DFT results

cesium lanthanum iridium oxide (Cs$_8$LaIr$_7$O$_{24}$) (space group R$\bar{3}$m) | DFT (r2SCAN) | site magnetic moment (max.): 0.92 μB | saturation magnetic polarisation J$_s$: 0.00 T
ordered In$_{0.8}$Ga$_{0.2}$As (space group I$\bar{4}$) | DFT (r2SCAN) | clamped-ion permittivity ε$_∞$ computed with the r2SCAN functional: 13.56
monoclinic Zn2NHF2 (space group Cc) | DFT (r2SCAN) | density ρ: 3.89 g/cm3 | ΔE vs. competing phases: 51 meV atom⁻¹ | cohesive energy: 3.36 eV per atom
ScHfAsP (space group R3m) | r²SCAN+rVV10 | net magnetization: 0.00 μB/atom
Fe$_2$Ge$_2$Si (space group P4/mmm) | DFT (r2SCAN) | net magnetization: 0.00 μB/atom
TlYThTe4 (space group P2/m) | r²SCAN+rVV10 | density ρ: 6.72 g/cm3 | cohesive energy: 4.57 eV per atom
SbSeS$_5$ (space group P1) | hybrid DFT (HSE06) | calculated E$_{gap}$: 2.38 eV
Be$_{18}$ScHf$_{17}$NbTe$_{18}$ (space group Pmm2) | DFT (r2SCAN) | density ρ: 8.11 g/cm3 | ΔE vs. competing phases: 70 meV atom⁻¹ | cohesive energy: 4.74 eV per atom | density of states at the Fermi energy: 0.24 per eV per atom
ordered CsDySe$_{0.5}$S$_{1.5}$ (space group R$\bar{3}$m) | hybrid DFT (HSE06) (remark: 4f levels left out) | calculated E$_{gap}$: 2.80 eV
Nb-W-Os compound Nb$_5$WOs$_2$ (space group P3$_1$21), (02$\bar{2}$1) surface | DFT (r2SCAN) | surface energy: 3.07 J/m²
Ca2Sb2O7 (space group P21) | hybrid DFT (HSE06) | net magnetization: 0.00 μB/atom
Co-Ir compound CoIr$_2$ (space group Immm) | DFT (r2SCAN) | modulus of elasticity in shear: 169 GPa | elastic modulus: 428 GPa